Calculated properties

* TiN(111), with a full layer of O in the places of the next N, and H on one O in three, carrying the product of O-H* + Ru(tmm)(CO)3 → O-Ru(CO)3(tmm·H)*, reaction Ru(CO)3(tmm·H)* + H2 → RuH(CO)3(tmm·H)* + H* (with that H on an atom that held the fragment), 0.93 nm² surface unit cell: r2SCAN+rVV10 (remark: not checked against measurements; from a constrained structure, not a true saddle; the precursor's own reaction is doubtful; the reference surface relaxed to a lower form) activation barrier relative to the adsorbed state 0.61 eV, ΔETS (vs. separated reactants) 0.51 eV
* a-HfO2 with a surface OH coverage of 6.7 per nm², reaction OctPO3H2* → OctPO3H2 at a full inhibitor layer of octylphosphonic acid (bound by OctPO3H2 + OH* → PC8H17O3* + H* + H2O; 5.0 per nm²), 1.19 nm² surface unit cell: HSE06-D3(BJ)//r2SCAN+rVV10 (remark: r2SCAN+rVV10 missed its lab check on layers' densities and losses; from a constrained structure, not a true saddle; one patch of a glass that a learned potential made) Ea 0.49 eV
* bare Ru(10-10), reaction Hf(NMe2)4 → C8H23HfN4* + H* (by C-H scission; Hf(NMe2)4 = tetrakis(dimethylamido)hafnium) at a full inhibitor layer of aniline (bound by aniline → C6H6N* + ½ H2; 3.3 per nm²), 0.92 nm² cell: rev-vdW-DF2//r2SCAN+rVV10 (remark: not checked against measurements; an unconfirmed saddle; crowded by its periodic images; its electronic state is in doubt; r2SCAN+rVV10's magnetism here may be an artefact; the inhibitors move aside, over an unknown barrier) activation barrier relative to the adsorbed state 1.96 eV
* (101)-oriented α-cristobalite SiO2 capped with 4.9 Cl atoms per nm² of surface, reaction MoCl5 → MoCl4(Cl)* + Cl* (in which the surface's Si-Cl bond parts, with what it took from the surface in brackets), 1.63 nm² surface unit cell: rev-vdW-DF2//r2SCAN+rVV10 (remark: r2SCAN+rVV10 missed its lab check on barriers) activation barrier relative to the adsorbed state 1.32 eV, ΔETS (vs. separated reactants) 1.01 eV